Calculated properties

compound, symmetry, case, functional, remark, surface energy σ [J m⁻²]
Mg₄Te₃S, Pmm2, (010)-oriented surface, DFT-r2SCAN, -, 0.40
ZnSnF₆, R-3, (01-12)-oriented surface, DFT-r2SCAN, -, 0.42
La2MgGeO6, R-3, (01-15) surface, DFT-r2SCAN, -, 1.43
YbNi₄P₂, P4₂/mnm, "(110)-oriented surface, no spin", DFT-r2SCAN, -, 1.83
MoNi₈, I4/mmm, "(110)-oriented surface, no spin", DFT-PBEsol, -, 2.51
YZr3N4, Pm-3m, (100) surface, DFT-r2SCAN, -, 1.37
Ni₃Sn₇, Im-3m, "(310)-oriented surface, no spin", DFT-r2SCAN, -, 0.33
NiSbSe, P2₁3, "(201)-oriented surface, no spin", DFT-r2SCAN, -, 0.60
SrRh₂P₂, I4/mmm, (105)-oriented surface, DFT-PBEsol, -, 0.91
Pb₄Zr₃TiO₁₂, P1, (110)-oriented surface, DFT-r2SCAN, perhaps lowered by a distortion, 0.96
AlTa₇N₈, Fm-3m, (100)-oriented surface, DFT-r2SCAN, -, 1.22
Y3NiZn3Ge2, P-62m, "(11-21) surface, no spin", DFT-r2SCAN, -, 1.29